Calculated properties

## SnF<sub>4</sub> (bulk) (I4/mmm), etch reaction SnF4(s) + 3 C2H6(g) → SnF(C2H5)3(g) + 3 HF(g)
RPBE//r2SCAN+rVV10 results
remark: only r2SCAN+rVV10 has a lab check's verdict
ΔE<sub>rxn</sub> per atom removed (overall reaction): 2.54 eV

## hydroxylated alpha-Al<sub>2</sub>O<sub>3</sub> (0001) surface with 15.3 bridging OH groups per square nanometre, reaction Cr(CO)6 → Cr(CO)5* + CO (neutral ligand's displacement), surface supercell of 1.37 nm²
transition-state theory on HSE06-D3(BJ)//r2SCAN+rVV10 results
remark: not checked against measurements; the saddle may be that of another motion
log k (base 10, s⁻¹) referenced to the adsorbed state, T = 300 °C: 0.3
log k (base 10, s⁻¹) referenced to the adsorbed state, T = 400 °C: 2.3

## polar orthorhombic (Pca21) HfO2 with Al on 12.5% of the cation sites and compensating vacancies on 3.12% of the O sites, clamped to the polar phase's (001) plane at +2% biaxial strain, in its own lowest orientation, one quasi-random Hf28Al4O62 cell
DFT (LDA) results
remark: not checked against measurements; the best-oriented polar phase is strongly distorted
theoretical bandgap energy (counting any defect levels): 3.83 eV

## amorphous Ga-Zn mixed oxide with a molar Ga-to-Zn ratio of 5:1, O atom (neighbours Ga at 1.80 Å (which has 4 O), Ga at 1.86 Å (6 O), Ga at 2.33 Å (5 O); 3.69 Å from the defect) at an O vacancy (charge 0; the missing O was bonded to 3 Ga; nearest metals Ga at 1.3 Å, Ga at 1.4 Å, Ga at 3.0 Å, Ga at 3.2 Å and Ga at 3.5 Å)
HSE06 on r2SCAN geometries results
remark: such values missed their lab check; a learned potential made the glass; includes a lasting rearrangement of the glass
¹⁷O quadrupole coupling constant (C_Q): 4.29 MHz
quadrupole asymmetry parameter η: 0.79

## polar orthorhombic (Pca21) Hf0.5Zr0.5O2 with Ho on 12.5% of the cation sites and compensating vacancies on 3.12% of the O sites, stress-free, one quasi-random Hf14Zr14Ho4O62 cell, single domain, axis 1 the long one and 3 along the polarization as counted from fluorite
DFT-r2SCAN results
remark: not checked against measurements
e31: -0.24 C/m²
e32: -1.09 C/m²
e15: 0.16 C/m²
e24: 0.71 C/m²

## monoclinic HfO2(001) on amorphous SiO2, Si atom (bonded to 4 O at 1.62 to 1.66 Å; 2.7 Å from the defect's centre; 4.4 Å into the amorphous SiO2 from the interface) at an O vacancy (charge +2; 6.2 Å into the amorphous SiO2 from the interface) in a stack
r2SCAN ΔSCF on HSE06 geometries results
remark: atoms' shifts narrowly missed their lab check; one small model of the interface; includes a wider rearrangement of the stack; atoms move off their sites; the frozen core made Si's shifts 12% too large in test molecules; not converged with the cell's size
Si 2p core-level shift with respect to the mean binding energy in the interior of a-SiO<sub>2</sub> without the defect: 0.97 eV

## ordered Mg<sub>0.75</sub>Cd<sub>0.25</sub>Te (#215), Mg-site P (P<sub>Mg</sub>), chemically ordered alloy
r2SCAN+rVV10 with HSE06 band edges results
remark: such peaks were too low in GaN
peak photon energy emitted if hole capture by the 0 charge state is radiative: 0.76 eV

## bare (110) facet of InP, band of the In-N stretch of N bonded to two C and In (mixed with the skeletal bend at N bonded to two C and In; one mode per cell) at the reacting site after the step SiMe3(NMe2) → SiMe3* + NMe2*, simulation cell of 1.5 nm²
rev-vdW-DF2 results
remark: the product may have lower forms
harmonic vibrational wavenumber ν̃: 482 1/cm

## initially bare W(110), then modified (added F: 7.1 per nm²), recoil ejection of WF2 from the surface, kick along the outward normal to the group WF2 as a whole with ligands that it shared with its neighbours, which has 10 W-W and 3 F-W bonds to the surface and whose W lies 1.55 Å below the highest atom, 0.85 nm² cell at 0 K, one trajectory after a recoil of 12.25 eV
r2SCAN molecular dynamics results
outward normal displacement Δz of WF<sub>2</sub> at 184.49 fs: 3.52 angstrom
outward normal displacement Δz of WF<sub>2</sub> at 236.79 fs: 4.01 angstrom
outward normal displacement Δz of WF<sub>2</sub> at 302.17 fs: 4.52 angstrom

## Σ3 (111)[1-10] symmetric tilt grain boundary in fluorite NiSi2, loaded in tension along the interface normal at 0 K, lateral lattice parameters held fixed, 30-site bicrystal, 3.8 Å narrowest in-plane repeat, 16 Å between GBs
DFT-r2SCAN results
remark: not checked against measurements
relative change in ideal tensile strength versus bulk loaded along the same direction in the primitive cell: -50.8 %

## Si(100)-2×1 fully covered by Br-Si-Si-Br dimers, one impact of a neutral 25 eV F atom, normal-incidence trajectory, lateral offset 0.93 Å from Br (2.1 Å above top) and 0.70 Å from Si (at top), T = 0 K, depths from the top host atom (positive into the slab)
r2SCAN molecular dynamics results
remark: one trajectory, not a mean
projectile depth after 561.2 fs: -0.42 angstrom

## c-BN, N-site C adjacent to B-site Si (C<sub>N</sub>–Si<sub>B</sub>), charge 0, atom: C with 3 B at 1.55 Å and 1 Si at 1.69 Å, part of the defect
r2SCAN ΔSCF results
remark: such values missed their lab check
C 1s binding energy minus that of carbon substituting for nitrogen in charge state -1: 1.11 eV
C 1s initial-state CLS vs. C_N (q = -1): 1.16 eV
final-state screening term in ΔE<sub>B</sub>(C 1s) relative to C_N(q = -1): -0.05 eV